According to r2SCAN+rVV10, the reaction Ru(tmm)(CO)3 → Ru(tmm)(CO)2* + CO* (Ru(tmm)(CO)3 = tricarbonyl(trimethylenemethane)ruthenium) at a full inhibitor layer of 1-octanethiol (bound by OctSH → C8H17S* + ½ H2; 5.7 per nm²), less one molecule per cell, on clean Ru(0001) (in-plane cell area 1.57 nm²) (remark: not checked against measurements; the inhibitors move aside, over an unknown barrier; the reference layer relaxed to a lower form; the top may be a constrained point on the way into the layer) has a TS energy relative to separated reactants of 0.73 eV and a ΔE‡ shift of the TS level by the inhibitor (inhibited − uninhibited, best site on each) of 4.67 eV. At the transition-state theory on rev-vdW-DF2//r2SCAN+rVV10 level, the reaction WF6 → WF5* + F* at a full inhibitor layer of acetylacetone (enol) (bound by Hacac → C5H7O2* + ½ H2; 2.7 per nm²) on bare W(110) (1.48 nm² cell, gas at 10 Pa) (remark: not checked against measurements; the adsorbed precursor is ionized, so this holds only at about one per cell; the inhibitors move aside, over an unknown barrier; the product can fall back, so it assumes a further step that takes 1 s; the top may be a constrained point on the way into the layer; with estimated vibrations) shows a log10 of the site-normalized net reaction rate in s⁻¹ at 250 °C, with competing channels neglected of -22.0, a log10 of the site-normalized net reaction rate in s⁻¹ at 400 °C, with competing channels neglected of -19.9 and a log10 of the site-normalized net reaction rate in s⁻¹ at 550 °C, with competing channels neglected of -18.6. At the transition-state theory on optB88-vdW//r2SCAN+rVV10 level, the reaction CH3O3S* → CH3O2S* + O* at a full inhibitor layer of methanesulfonic acid (bound by MeSO3H → CH3SO3* + ½ H2; 5.4 per nm²) on clean Cu(111) (in-plane cell area 1.48 nm²) (remark: r2SCAN+rVV10 missed its lab check on layers' densities and losses; faster ways of decomposing weren't searched; other bonds change too; the initial surface has a lower form; the product can fall back, so it assumes a further step that takes 1 s; the products may lie far above their lowest places; with estimated vibrations) shows a log10 of the site-normalized net reaction rate in s⁻¹ at 150 °C, with competing channels neglected of -6.8, a log10 of the site-normalized net reaction rate in s⁻¹ at 250 °C, with competing channels neglected of -5.5, a log10 of the site-normalized net reaction rate in s⁻¹ at 350 °C, with competing channels neglected of -4.7 and a log10 of the site-normalized net reaction rate in s⁻¹ at 450 °C, with competing channels neglected of -4.0. According to transition-state theory on rev-vdW-DF2//r2SCAN+rVV10, the reaction [C5H7O2]* + HfCl4 → Cl* + [C5H7O2]HfCl3* at a full inhibitor layer of acetylacetone (enol) (bound by Hacac + OH* → C5H7O2* + H2O; 3.3 per nm²) on amorphous HfO2 with 6.7 OH per nm² (1.19 nm² cell, gas at 10 Pa) (remark: not checked against measurements; from a constrained structure, not a true saddle; in the adsorbed product the ligand only bridges to the surface; one patch of a glass that a learned potential made; the product can fall back, so it assumes a further step that takes 1 s; the top may be a constrained point on the way into the layer; with estimated vibrations) has a log10 of the site-normalized net reaction rate in s⁻¹ at 150 °C, with competing channels neglected of 2.5, a log10 of the site-normalized net reaction rate in s⁻¹ at 250 °C, with competing channels neglected of 1.1 and a log10 of the site-normalized net reaction rate in s⁻¹ at 350 °C, with competing channels neglected of -1.2.